HfCo2Si2 [No. 139] by r2SCAN -> density 8.96 g/cm³, energy above competing phases -11 meV/atom, cohesive energy 5.72 eV/atom, states at Fermi level 0.40 per eV per atom
Li2RuO3 [No. 12] by r2SCAN -> density 5.18 g/cm³, energy above competing phases -7 meV/atom, cohesive energy 4.71 eV/atom, states at Fermi level 0.02 per eV per atom
Ni2Te3O8 [No. 15] by r2SCAN+U -> bulk modulus 57 GPa
ordered In0.5Ga1.5O3 [No. 2] by r2SCAN -> density 6.13 g/cm³, energy above competing phases 12 meV/atom, cohesive energy 4.81 eV/atom
Ca2P2S6 [No. 14] by HSE06 -> computed least direct gap 4.24 eV
Pt2Si [I4/mmm] by r2SCAN -> density 14.99 g/cm³, energy above competing phases -73 meV/atom, cohesive energy 6.11 eV/atom, states at Fermi level 0.23 per eV per atom; vs expt.: density 16.268 g/cm³ (X-ray)
La2Te2S [No. 36] by G0W0 with the Wannier-Mott model (from r2SCAN) (remark: with the binding by the Wannier-Mott model) -> computed optical gap by G0W0 and the Bethe-Salpeter equation 2.22 eV, energy of the lowest direct exciton by G0W0 and the Bethe-Salpeter equation 2.25 eV
Li2Mn3Si2O8 [P1], element: Mn by PBEsol+U+V (U and V by linear response) -> largest moment of an atom by PBEsol+U+V 4.11 μB